formula, symmetry, case, method, remark, result
bare La₂O₃(0001) in its hexagonal phase, -, "band of the Hf-Cl stretch of Cl bonded to Hf and La (one mode per cell) at the reacting site after the step HfCl4 → HfCl3* + Cl*, 1.2 nm² cell", GGA-PBEsol, "not checked against measurements; other bonds also changed, which the equation doesn't show; the product may have lower forms", IR intensity per cell from the dynamic dipole normal to the surface 0.5 km/mol
α-cristobalite SiO2(101) with 4.9 single silanols per nm², -, "reaction O-As(OEt)2* + Sb(SiMe3)3 → O-As(OEt)(Sb(SiMe3)2)* + SiMe3(OEt) (ligand swap with a co-reactant; following O-H* + As(OEt)3 → O-As(OEt)2* + EtOH; the grafted As is bonded to one O of the surface), 1.63 nm² cell", HSE06-D3(BJ)//r2SCAN+rVV10, not checked against measurements, "E_ads before reaction (negative = bound) -1.08 eV; E(separated products) − E(separated reactants) -0.92 eV; E(separated products, best site found) − E(separated reactants) -1.00 eV; energy of the adsorbed products relative to the separated reactants, before desorption -1.40 eV; desorption energy of the volatile product 0.48 eV"
"Zr(NMe2)4 adsorbed on fluorinated anatase TiO2(101), with 5.2 terminal F and 5.2 bridging F per nm²", -, "coverage 0.86 per nm², reacted: ZrC8H24N4F (with F from the surface, on F and Ti)", RPBE-D3//r2SCAN+rVV10, not checked against measurements; other products may be lower, "reactive chemisorption energy, gas-phase reference (negative = exothermic) -1.74 eV"
hydrogen-terminated Si(111) surface with one H atom bonded to each topmost Si, -, "reaction Si-H* + SiH(NMe2)3 → Si-SiH(NMe2)2* + HNMe2 (ligand exchange on a hydrogen-ended surface), 1.15 nm² cell", HSE06-D3(BJ)//r2SCAN+rVV10, not checked against measurements; a higher saddle may lie on the way; the saddle covers only part of the step, "barrier height ΔE‡ referenced to the adsorbed reactant state 1.28 eV; transition state energy E_TS referenced to the non-interacting reactants 0.62 eV; transition-state energy relative to the adsorbed products 1.04 eV; overall activation energy (maximum energy increase from any state to any later state, including desorption) 1.28 eV"
molybdenum phosphide, P-6m2, "freestanding 0.65-nm-thick (11-20)-oriented thin film, 4 atomic layers, with 5.6 Cl atoms/nm² adsorbed in an ordered layer on the top face", PBEsol on rescaled r2SCAN geometries, not checked against measurements; the adsorbed atoms are so close that they probably repel and overlap, "energy of adsorption per chlorine atom from 1/2 Cl₂, negative when bound, neglecting zero-point vibrations -2.63 eV"
the reaction Ru(C6H6)(chd)* → Ru(cyclo[CH2CHCHCHCHCH])(C6H6)* + H* on Al/Ru-terminated RuAl(110), -, "chd: 1,3-cyclohexadiene", harmonic transition-state theory on optB88-vdW//rev-vdW-DF2, "the same calculation in rev-vdW-DF2 missed its lab check on barriers; the barrier may be too low, as DFT didn't follow the whole path", log10 of the forward rate coefficient in s⁻¹ at 200 °C 7.8; log10 of the forward rate coefficient in s⁻¹ at 300 °C 8.7; log10 of the forward rate coefficient in s⁻¹ at 400 °C 9.2; log10 of the fraction of gas-phase collisions with the surface that lead to reaction at 300 °C -0.1
aluminum nitride, -, "(Nᵢ + Nᵢ) complex, charge -1, C1 symmetry", r2SCAN meta-GGA, "the defect has a further local mode, which wasn't calculated", length of the defect's shortest N-N bond 1.336 Å; net μ_spin 1 μB
polar orthorhombic (Pca21) Hf0.5Zr0.5O2 with Si on 6.25% of the cation sites and Ce on 6.25% of the cation sites, -, "stress-free, one quasi-random Hf14Zr14Si2Ce2O64 cell, single domain, axis 1 the long one and 3 along the polarization as counted from fluorite", GGA-PBEsol, not checked against measurements, C44 72 GPa; C55 51 GPa; C66 92 GPa
amorphous Ga-Zn oxide (Ga:Zn = 2:1), -, "O atom (bonded to 3 Ga at 1.83 to 1.91 Å), defect-free, quenched sample 7", HSE06 on r2SCAN geometries, such values missed their lab check; a learned potential made the glass, C_Q (e²qQ/h) of ¹⁷O 5.95 MHz
(111)-oriented TiN with one NH on every N site of the next growth layer, -, "C atom (bonded to 3 H and Al; one of 2 alike) of intact adsorbed AlMe2Cl, coverage 1.08 per nm²", r2SCAN ΔSCF on r2SCAN+rVV10 geometries, not checked against measurements; an idealized termination; a bond of the surface opens, "initial-state part of the C 1s shift (relative to C bonded to 3 H and Al in gaseous AlMe2Cl, after adding the adsorbate-free surface's work function) -2.24 eV"
Si-Br bond cleavage in Si(SiH₃)₃-Br (cluster model of halogen-etched Si) by aqueous HF₂⁻, -, "no further explicit waters, etchant at 1 mol/L, associative path", ωB97M-V/C-PCM//B3LYP-D4, "this method missed its lab check; the change with temperature is unreliable; rough, as its top isn't a saddle; with so few waters the barrier may be far off", base-10 logarithm of the per-bond Eyring rate in s⁻¹ at 80 °C and an etchant concentration of 1 mol L⁻¹ 8.3
oxidation of the Si-Si bond in the silicon cluster model Si(SiH₃)(OH)₂-SiH₃ by HOCl in aqueous solution, -, "3 further explicit waters, etchant at 1 mol/L, one-step oxidation", ωB97M-V/SMD//B3LYP-D4, this method missed its lab check, "relative electronic energy of the pre-reactive complex (separated reactants set to zero) -37.0 kJ/mol; electronic energy of the transition state relative to the separated reactants (2 Si-O bonds form, Si-Si breaks, O-Cl breaks and 2 H transfers) 16.4 kJ/mol; relative electronic energy of the product complex (separated reactants set to zero) -534.5 kJ/mol"
monoclinic HfO2, P21/c, "interstitial Ni, net spin 0 μB at charge 0 and 1 μB at charge -1", r2SCAN meta-GGA, one charge is never the lowest (negative U); one charge would lose its carrier to a band; this method missed its lab check, acceptor ionization energy (0/-1) 4.62 eV; (0/-1) CTL below the CBM -0.04 eV
"bare, unpassivated (111) Cu₂O", -, "surface Cu atom (bonded to O; 2.8 Å below the adsorbate-free surface's top heavy atom) beside reacted Si2Cl6 (split into Cl4Si2 (on Cu and O) and 2 × Cl (on Cu)), coverage 0.81 per nm²", r2SCAN ΔSCF on r2SCAN+rVV10 geometries, "its lab check passed, but had no case like this; another termination may be more stable; the surface is metastable, as it has a lower form; other products may be lower; less sure for a transition metal in a compound", Cu 2p3/2 initial-state shift vs. the substrate line -0.25 eV
ferroelectric Pca2_1 Hf₀.₅Zr₀.₅O₂(111) film sandwiched between Ru(0001) electrodes under short-circuit conditions, -, "6 cation planes thick, ordered alloy, hcp Ru strained to fit the film, abrupt single-domain model, polarization counted from cubic fluorite, with Hf in place of all the outermost cations at its top interface, polarized away from the top interface", TASK on r2SCAN+rVV10 geometries, not checked against measurements, normal component of the electric field within the film (negative if directed against the polarisation) 2.0 MV/cm
"aqueous conversion of [Bi(H3SiO4)2(H2O)3]⁺ (roughly square pyramidal, singlet, ligand bound by 2 O, protonated at O ×6) to [Bi(H3SiO4)2(H2O)2]⁺ (seesaw, singlet, ligand bound by 2 O, protonated at O ×6)", -, "balanced by liquid water; ligand, in any protonation state: silicate", PBE0-D3(BJ)/SMD//B3LYP-D4 with no outer waters, not checked against measurements, standard Gibbs energy change at 25 °C 13.4 kJ/mol
aqueous [Ti(C7H5O3)(OH)(H2O)3]²⁺, -, "distorted octahedral, singlet, ligand bound by 1 carboxyl O and 1 phenolic O, protonated at carboxyl O; ligand, in any protonation state: salicylate", B3LYP-D4/C-PCM with no outer waters, -, bond length Ti–O(phenolic) 1.812 Å; bond distance between the titanium centre and the carboxyl O donor atom 2.083 Å; Ti–OH distance 1.763 Å; shortest Ti–O(aqua) bond length 2.067 Å; greatest titanium–oxygen bond length to an aqua ligand 2.092 Å
ordered InAs₀.₂₅P₀.₇₅, P-43m, "Br_P defect, an ordered alloy, with the pure elements as reservoirs", rev-vdW-DF2 with HSE06 band edges, not checked against measurements, defect formation energy with E_F halfway between the VBM and CBM 0.06 eV; equilibrium charge state for a mid-gap Fermi level 2 e
the reaction HCOOH* → HCOO* + H* on Ru(0001) precovered with 2.5 acac per nm², -, "1.59 nm² cell, acac: acetylacetonate", RPBE//rev-vdW-DF2, not checked against measurements, ΔE_r (each adsorbed species calculated separately) -1.42 eV
rhodium silicide, Pnma, "vacancy-assisted Ru migration, on Rh's site, paired with a vacancy of Rh, axes b < a < c", optB86b-vdW on r2SCAN geometries, the same calculation in r2SCAN missed its lab check, activation energy for diffusion with a frozen-in vacancy concentration 2.68 eV
Cu(hfac)(cod) adsorbed on Al-terminated θ-CuAl2(001) precovered with 3.8 C2H5 per nm², -, "1.83 nm² cell, cod: 1,5-cyclooctadiene, hfac: hexafluoroacetylacetonate", rev-vdW-DF2, "this method missed its lab check on clean surfaces; the layer rearranges into a higher form than its reference, and a lower one may exist; an adsorbed state may be short-lived; it may split as it lands", E_ads (negative if bound) -2.30 eV
"amorphous multicomponent oxide with In, Ga and Zn cations in a mole ratio of 1:3:6", -, "Zn atom (bonded to 4 O; 3.46 Å from the defect) at an O vacancy with one H 3.6 Å away (charge -1; as H on metal; the missing O was bonded to 4 Zn; the metals nearest to the vacant site are Zn at 1.6 Å, In at 1.6 Å, Zn at 1.9 Å, Zn at 3.3 Å and Zn at 3.5 Å)", LAK on r2SCAN geometries, "such values missed their lab check; a learned potential made the glass; metals trap two of the electrons, and in HSE06 such forms are almost never as stable as charge +1", QCC C_Q for Zn-67 20.4 MHz
initial complex formed by ReCl₅ and SiH₄ en route to Re(SiH₃)Cl₄ and HCl via gas-phase silylation, -, triplet, ωB97X-D3(BJ) (ωB97X-V for some structures), -, ΔS with respect to the free reactants at 298 K and 1 bar -122.5 J/(mol K)
MoOCl₃(ads) → MoOCl₂(ads) + Cl(ads) on Mo(110) at a C₂H₅ precoverage of 3.6 nm⁻², -, 1.12 nm² cell, rev-vdW-DF2, "the layer rearranges into a higher form than its reference, and a lower one may exist; further bonds break past the saddle", "length of the breaking Mo-Cl bond in the transition state 2.91 Å; imaginary frequency of the transition state (magnitude, rigid slab) 54 1/cm; q_Bader(ads) at the TS -1.90 e; zero-point energy correction to the forward activation energy -0.01 eV"